First-principles data

Q: What does r2SCAN+rVV10 give for the reaction Si-OH + HF → Si-F + H2O of one molecule with one Si-OH bond in amorphous SiO2 with one OH group to six Si (modelled as Si36O75H6) (at one 1.61 Å bond picked as typical, with the attacked Si bonded to 4 O, and the leaving O to 1 H and 1 Si at an angle of 124° to the bond) (remark: barely checked against measurements; the glass is a bond-switching model; probably about 0.2 eV too low, to judge by coupled cluster on molecules; the highest of 2 saddles)?
A: The saddle-point energy (isolated molecule + pristine glass taken as zero) is 0.53 eV and the activation energy relative to the molecule's lowest-energy state next to the bond is 1.21 eV.

Q: What does r2SCAN + a Boltzmann size-effect model give for Al<sub>6</sub>Re in Cmcm ((010) single crystal, in-plane transport perpendicular to [100], fully diffuse surface scattering (p = 0)) (remark: not checked against measurements; its bulk resistivity comes from a calculation that missed its lab check)?
A: The resistivity of a 5 nm wide square wire at 295 K is 82.6 μΩ-cm, the resistivity of a 10 nm wide square wire at 295 K is 62.4 μΩ-cm and the resistivity of a 20 nm wide square wire at 295 K is 52.0 μΩ-cm.

Q: What does ωB97M-V/SMD//B3LYP-D4 give for the second TS of H<sub>3</sub>PO<sub>4</sub>-promoted hydrolytic Si–N bond scission in aqueous Si(OH)<sub>3</sub>-N(SiH<sub>3</sub>)<sub>2</sub> (a molecular model of silicon nitride) (3 further explicit waters, etchant at 1 mol/L, associative path; at this point: H transfer)?
A: The Wiberg bond index (WBI) for the Si-N bond to the departing group is 0.39, the IAO net charge q(Si) of the central atom is 1.85 e and the IAO-derived partial atomic charge on the N being displaced is -1.09 e.

Q: What does HSE06 (partly with r2SCAN force constants) + T-matrix and Boltzmann transport give for As on Ga's site in β-Ga2O3 in C2/m (octahedral Ga site, charge +2, no free-carrier scattering, 1e20 defects/cm³, averaged over directions) (remark: the same calculation in r2SCAN missed its lab check on dopants that give free carriers; the defect's scattering is probably a little low)?
A: The lattice thermal conductivity κ<sub>L</sub> at 300 K including only the force-constant perturbation of the defect is 15.0 W/mK.

Task: estimate the r2SCAN+rVV10 result for a C atom (in C3H7ClSi; bonded to 2 H and 2 C) of the adsorbed product of the step O-H* + O-Si(nPr)Cl2* → (O)2Si(nPr)Cl* + HCl (earlier: Si(nPr)Cl3 binds at O-H and loses Cl as HCl) on amorphous SiO2 with 4.1 OH per nm² (coverage 0.69 per nm²) (remark: one small patch, and a learned potential made the glass; the surface is metastable, as it has a lower form; the product may have lower forms).
Answer: length of the C–H bond 1.09 Å, shortest C-C bond distance 1.52 Å, length of the longest carbon–carbon bond 1.54 Å and height above the topmost non-hydrogen atom of the adsorbate-free surface 1.9 Å

Q: What does RPBE//r2SCAN+rVV10 give for an inhibitor layer of bis(dimethylamino)dimethylsilane (bound by SiMe2(NMe2)2 + H* → SiC4H12N* + C2H7N) on disordered RuO2 layer on Ru(0001), with 3.8 OH per nm² (a model of ruthenium's native oxide) (1.57 nm² cell) (remark: r2SCAN+rVV10 missed its lab check on layers' densities and losses; its electronic state is in doubt; one patch of a glass that a learned potential made)?
A: The reaction energy per additional molecule on increasing the coverage from 0 to 0.6 nm⁻² is -0.22 eV, the reaction energy per additional molecule on increasing the coverage from 0.6 to 1.3 nm⁻² is -0.34 eV, the reaction energy per additional molecule on increasing the coverage from 1.3 to 1.9 nm⁻² is 0.71 eV and the reaction energy per additional molecule on increasing the coverage from 1.9 to 2.5 nm⁻² is 1.60 eV.

Task: estimate the LDA result for Sb-doped polar orthorhombic Hf<sub>0.5</sub>Zr<sub>0.5</sub>O<sub>2</sub> (Pca2₁) with Sb on 12.5% of cation sites and charge-compensating vacancies on 3.12% of O sites (unstressed, one Hf<sub>14</sub>Zr<sub>14</sub>Sb<sub>4</sub>O<sub>62</sub> SQS, uniform polarization inversion, polar → tetragonal → reversed polar) (remark: the same calculation in r2SCAN+rVV10 missed its lab check; real films switch at far lower fields).
Answer: intrinsic E<sub>c</sub> from the steepest slope of the path (forward) 12.6 MV/cm and backward-switching intrinsic E<sub>c</sub>, from the steepest gradient of the energy–polarization path 7.6 MV/cm

Task: estimate the LAK on r2SCAN geometries result for an O atom (bonded to 5 Zn; 3.94 Å from the defect) at interstitial H (charge -1; as a hydroxyl; nearest metals Ga at 2.4 Å, Zn at 2.5 Å, Zn at 2.5 Å, Zn at 2.6 Å and Zn at 3.0 Å) in amorphous gallium zinc oxide with an atomic Ga:Zn ratio of 1:5 (remark: such values missed their lab check; a learned potential made the glass; it may ionize in a larger cell; metals trap two of the electrons, and in HSE06 such forms are almost never as stable as charge +1; includes a lasting rearrangement of the glass).
Answer: C_Q(¹⁷O) 1.56 MHz

Q: What does RPBE give for Sb substituting for Si at the coincidence interface of B20 CoSi(001) with O-terminated α-quartz SiO2(0001) (one solute atom per 1.54 nm², matched at 8:7 surface cells, rotated by 0°, SiO2 strained by 2.9% and 1.8%) (remark: not checked against measurements; an idealized interface, with no sites tried inside the SiO2; the partner has distorted; the host has moments that may be an artifact; the interface was relaxed in a higher electronic state)?
A: The lowest segregation energy, referenced to a substitutional site in bulk CoSi (negative values favour segregation) is -1.78 eV.

Q: What does scalar-relativistic PBE0 give for an isolated Li⁰–Hf⁰ atom pair (head-on impact, CM-frame energies, lowest electronic state obtained) (remark: not checked against measurements; lacks spin-orbit coupling, which matters here)?
A: The minimum internuclear distance at a collision energy of 1 eV is 1.912 Å, the minimum internuclear distance at a collision energy of 3 eV is 1.613 Å, the minimum internuclear distance at a collision energy of 10 eV is 1.273 Å, the minimum internuclear distance at a collision energy of 30 eV is 1.012 Å and the minimum internuclear distance at a collision energy of 100 eV is 0.742 Å.

Task: estimate the LAK on r2SCAN geometries result for an O atom (bonded to 1 Ga and 2 Zn; 2.93 Å from the defect) at interstitial H (charge -1; as a hydroxyl; nearest metals Zn at 2.5 Å, Zn at 2.5 Å, Zn at 3.2 Å, Ga at 3.6 Å and In at 3.6 Å) in a-InGaZnO<sub>4</sub> at a low density of 4.75 g/cm³ (remark: such values missed their lab check; a learned potential made the glass; metals trap two of the electrons, and in HSE06 such forms are almost never as stable as charge +1).
Answer: C_Q(¹⁷O) 5.14 MHz

Q: What does r2SCAN give for monoclinic Hf<sub>0.5</sub>Zr<sub>0.5</sub>O<sub>2</sub> (P21/c) alloyed with Y and W at 12.5% and 6.25% of the metal sites, respectively (fully relaxed, single Hf<sub>13</sub>Zr<sub>13</sub>Y<sub>4</sub>W<sub>2</sub>O<sub>64</sub> SQS)?
A: The one third of the trace of the static dielectric tensor at fixed strain is 20.2, the smallest principal component of the clamped static dielectric tensor is 16.0, the intermediate principal static dielectric constant (strain-clamped) is 21.2 and the largest principal static dielectric constant at fixed strain is 23.2.

Q: What does harmonic transition-state theory on rev-vdW-DF2 give for the reaction Ti(cyclo[CCHCHCHCH])(N(CH3)2)3* → Ti(N(CH3)2)3* + cyclo[CCHCHCHCH]* on N/Ti-terminated TiN(100) (remark: this method missed its lab check on barriers; no saddle, and the path may rise further)?
A: The log10(k<sub>1</sub>/s⁻¹), forward step, T = 200 °C is 3.9, the log10(k<sub>1</sub>/s⁻¹), forward step, T = 300 °C is 5.5, the log10(k<sub>1</sub>/s⁻¹), forward step, T = 400 °C is 6.5 and the log10 of the reverse rate constant in s⁻¹ at 300 °C, per site at unit coverages is 12.5.

Q: What does B3LYP-D4/C-PCM give for the aqueous oxidation of the In-N bond of In(OH)2(H2O)-NH2 (a cluster model of InN) by Br2 (3 further explicit waters, etchant at 1 mol/L, multistep oxidation) (remark: this method missed its lab check; rough, as its top isn't a saddle; the metal has fewer neighbors than in many solids, so may react far more easily than its film; the metal may hold too few waters; ωB97M-V's barriers on metals are below measured ones)?
A: The free energy rise between the two structures that determine the ωB97M-V barrier (25 °C) is 69.5 kJ mol⁻¹.

Task: estimate the PBEsol ΔSCF on r2SCAN+rVV10 geometries result for a C atom (in CH3; bonded to 3 H, and to 3 W of the surface) of reacted AlMe2(OiPr) (split into C4H10AlO (on W) and CH3 (on W)) on clean W(110) surface (at a coverage of 0.88/nm²) (remark: not checked against measurements; other products may be lower).
Answer: C 1s BE shift referenced to C with 3 H and one Al as bonded neighbours in Me2Al(OiPr) vapour, after addition of the adsorbate-free substrate's work function -0.21 eV

Q: What does HSE06-D3(BJ)//r2SCAN+rVV10 give for the ligand transfer F* + SiCl4 → Cl* + SiFCl3, which hands Cl to a top Zn atom (originally bonded to 4 F and 1 O; already with 1 Cl in place of as many F) on fluorinated wurtzite ZnO(10-10) with 11.9 F/nm² (surface unit cell of 1.34 nm²) (remark: r2SCAN+rVV10 missed its lab check on barriers; the surface is metastable, as it has a lower form)?
A: The E(TS) − E(adsorbed state) is 0.60 eV, the transition state energy with respect to the separated reactants is 0.03 eV, the reverse activation energy from the adsorbed products is 1.55 eV and the largest cumulative energy rise from any state to a later one on the reaction and desorption pathway is 0.60 eV.

Task: estimate the LDA result for rutile-phase TiO<sub>2</sub> containing 2 Al in place of Ti and 1 vacant O site per 8 formula units (lowest-energy config. found, (110) film strained to match MoO<sub>2</sub>, s.g. P1, ideal rutile axes a ≤ b, monodomain, 0 K, const. strain) (remark: the same calculation in r2SCAN+rVV10 missed its lab check; the cell is polar, so this may be a frozen ferroelectric's response; undoped rutile TiO2 comes out much too soft).
Answer: min. principal dielectric constant (static) 29.0, second-largest principal static dielectric constant 55.7 and largest principal static dielectric constant 62.5

Q: What does LDA give for tetragonal P42/nmc ZrO<sub>2</sub> with Fe substituting 12.5% of the cation sites and charge-compensating vacancies on 3.12% of the O sites (fully relaxed, single Zr<sub>28</sub>Fe<sub>4</sub>O<sub>62</sub> SQS) (remark: not checked against measurements; the tetragonal cell is distorted, and is tetragonal only on average)?
A: The shortest pseudocubic lattice parameter is 5.020 Å, the intermediate-length cell edge in the pseudocubic setting is 5.057 Å and the largest pseudocubic lattice parameter is 5.093 Å.

Task: estimate the r2SCAN-D4//ωB97X-D3(BJ) result for the gas-phase dissociation MgCp(NCO) → Mg(NCO) + Cp (remark: not checked against measurements).
Answer: bond dissociation energy D_0 3.45 eV

Task: estimate the RPBE//r2SCAN+rVV10 result for the reaction C4H9S* + NH3 → BuSH + NH2* at a full inhibitor layer of butanethiol (bound by BuSH → C4H9S* + ½ H2; 5.7 per nm²) on clean Ru(0001) surface (1.57 nm² surface unit cell) (remark: r2SCAN+rVV10 missed its lab check on layers' densities and losses; a higher saddle may lie on the way; includes a rearrangement of the surface).
Answer: surface reaction barrier starting from the adsorbed state 1.53 eV

Task: estimate the scalar-relativistic r2SCAN result for an isolated pair of neutral K and Xe atoms (lowest electronic state found, spin-unrestricted).
Answer: ⟨S²⟩(R = 0.25 Å) 0.81, ⟨S²⟩(R = 0.3 Å) 3.76, ⟨S²⟩(R = 0.35 Å) 0.76, ⟨S²⟩(R = 0.4 Å) 0.75, ⟨S²⟩(R = 0.45 Å) 0.76 and ⟨S²⟩(R = 0.5 Å) 0.76

Task: estimate the DD-RSH-CAM result for a Pt<sub>Sn</sub> center in alpha-tin(II) oxide.
Answer: d<sub>NN</sub>(Pt–O) at q = 0 2.00 Å and Pt displacement from the ideal lattice site, charge state 0 0.93 Å

Q: What does PW6B95-D3(BJ)//ωB97X-D3(BJ) (ωB97X-V for some structures) give for the gas-phase reaction MoO2Br2 + Si(NH2)4 → MoO(NHSi(NH2)3)(OH)Br2 (second reactant: a molecular model of an amino group; surface modeled: silicon nitride) (remark: not checked against measurements; another of the model's groups binds in the highest saddle, which may lie too low)?
A: The enthalpy of activation at 298 K (singlet pathway, from separated reactants) is 50.0 kJ mol⁻¹.

Task: estimate the r2SCAN result for an In atom (bonded to 5 O; 2.66 Å from the defect) at interstitial H (charge +1; as a hydroxyl; nearest metals Zn at 2.4 Å, In at 2.7 Å, In at 2.7 Å, In at 2.7 Å and Ga at 3.4 Å) in amorphous multicomponent oxide with In, Ga and Zn cations in a mole ratio of 3:1:2 (remark: not checked against measurements; a learned potential made the glass; without the cell's charged background, about 0.2 eV higher per unit of positive charge; with the core hole its sign may differ).
Answer: initial-state In 1s binding energy relative to the average for indium in the defect-free film 0.24 eV and initial-state contribution to the In 1s binding energy shift, referenced to the same atom with no defect present 0.33 eV

Q: What does ωB97M-V without VV10//ωB97X-D3(BJ) give for gaseous Sn(NMe2) (name: (dimethylamido)tin)?
A: The μ is 0.78 D.

Task: estimate the r2SCAN + transition-state theory with r2SCAN vibrations result for Al_ad on Al/Zr-terminated ZrAl(001) (CrB type) (ideal bulk-truncated surface) (remark: this method missed its lab check on pure metals' adatoms; may include the magnetism of the slab's underside; no saddle was resolved above the path's highest minimum; the saddle point is unconfirmed; uses lower magnetic states in which it wasn't relaxed; this ideal face wouldn't be stable in equilibrium).
Answer: log10 of the single-defect diffusivity transverse to [100] in cm² s⁻¹ at 300 °C -17.3

Q: What does PBEsol (partly with r2SCAN force constants) + T-matrix and Boltzmann transport give for a La<sub>Ga</sub> center in cubic gallium monophosphide (neutral charge state) (remark: the same calculation in r2SCAN missed its lab check; from a small supercell, whose images affect the defect strongly; rough, as an atom is too loosely held to be harmonic)?
A: The κ<sub>L</sub> at 300 K with 1 × 10¹⁷ defects/cm³ is 96.2 W/mK, the κ<sub>ph</sub> (T = 300 K, n<sub>def</sub> = 1 × 10¹⁸ cm⁻³) is 90.9 W/mK, the phonon contribution to the thermal conductivity at 300 K with 1 × 10¹⁹ defects per cm³ is 63.8 W/mK, the κ<sub>L</sub> at 300 K with 1 × 10²⁰ defects/cm³ is 25.5 W/mK and the κ<sub>lat</sub>(300 K) at a defect concentration of 1×10²¹ cm⁻³ is 7.50 W/mK.

Task: estimate the r2SCAN+rVV10 result for the (100) surface of tetragonal (P42/nmc) Hf0.5Zr0.5O2 (indexed on the primitive cell, with water at a chemical potential of -1.0 eV from a free molecule's energy at 0 K, lowest termination found) (remark: not checked against measurements).
Answer: water coverage 5.4 H2O per nm²

Task: estimate the PBEsol result for Rh (metallic rhodium) in Fm-3m (stretched along [111] with all other stress components relaxed to a constant 2 GPa hydrostatic tension, stress and strain in excess of their hydrostatic values) (remark: not checked against measurements; in r2SCAN an instability sets in before the peak).
Answer: theoretical tensile strength, taken at the first true-stress peak 41.3 GPa and engineering strain at the peak of the tensile stress–strain curve 20 %

Q: What does r2SCAN give for an O atom (bonded to 4 Zn; 2.65 Å from the defect) at interstitial H (charge +1; as a hydroxyl; nearest metals Zn at 2.5 Å, Zn at 2.5 Å, Zn at 2.6 Å, Zn at 2.7 Å and Zn at 2.8 Å) in amorphous indium zinc oxide with an atomic In:Zn ratio of 1:5 (remark: not checked against measurements; a learned potential made the glass; includes a lasting rearrangement of the glass; without the cell's charged background, about 0.2 eV higher per unit of positive charge; with the core hole its sign may differ)?
A: The initial-state O 1s binding energy relative to the average for oxygen in the defect-free film is 0.32 eV and the initial-state contribution to the O 1s binding energy shift, referenced to the same atom with no defect present is 0.31 eV.

Q: What does HSE06 give for a N<sub>O</sub> center in monoclinic hafnium dioxide in P2<sub>1</sub>/c (charge +2, spin 1/2, on the O site with 3 Hf at a mean 2.08 Å, about C1 symmetry, nucleus: O with 3 Hf at 2.05 to 2.11 Å, 2.71 Å from the atom with the most spin)?
A: The PAW-sphere p spin population of the atom is 0.023 electrons.

Task: estimate the HSE06 result for a carbon dangling bond (three silicon neighbors) with added fluorine near the interface between SiO<sub>2</sub> and the (11-20) face of 4H-SiC (0.9 Å from interface 1, 4H-SiC side) (remark: one site in one model; the site was built around H, so may be tight; a lower structure may be missing; not checked against measurements).
Answer: binding energy (positive if bound) relative to interstitial F 5.7 Å into the 4H-SiC (Fermi level at the VBM of 4H-SiC) 3.70 eV, binding energy (positive if bound) relative to interstitial F 5.7 Å into the 4H-SiC (Fermi level at mid-gap of 4H-SiC) 4.03 eV and binding energy (positive if bound) relative to interstitial F 5.7 Å into the 4H-SiC (Fermi level at the CBM of 4H-SiC) 1.21 eV